crystal  system  theory  remark  intrinsic-atomic-orbital (IAO) charge of Si (ground state) [e]
SiO2 on Si(110)  Si atom (bonded to 1 O at 1.65 Å and 3 Si at 2.33 to 2.38 Å; bonded to the added O; 0.8 Å into the Si from the interface) at interstitial O (charge 0; 0.7 Å into the Si from the interface) in a stack  HSE06 hybrid DFT  one small model of the interface  0.37
SiO$_{2}$-covered 4H-SiC(1$\bar{1}$00)  Si atom (bonded to 1 O at 1.76 Å and 3 C at 1.81 Å; 0.0 Å from the defect's centre; 0.6 Å into the 4H-SiC from the interface) at a Si dangling bond (backed by three C) (charge +1; 0.6 Å into the 4H-SiC from the interface) in a stack  HSE06 hybrid DFT  one small model of the interface  1.27
Si$_{4}$O$_{5}$N$_{2}$-on-silicon system with (001) substrate orientation  Si atom (bonded to 4 Si at 2.36 to 2.39 Å; 2.7 Å from the defect's centre; 4.8 Å into the Si from the interface) at interstitial H (charge -1; 7.4 Å into the Si from the interface) in a stack  HSE06 hybrid DFT  one small model of the interface  -0.03
SiO2 on the polar faces of GaN  Si atom (bonded to 4 O at 1.58 to 1.69 Å; 2.3 Å from the defect's centre; 2.4 Å into the amorphous SiO2 from the interface at the N face (000-1) of GaN) at interstitial H (charge +1; 3.4 Å into the amorphous SiO2 from the interface at the N face (000-1) of GaN) in a stack  HSE06 hybrid DFT  one small model of the interface  1.80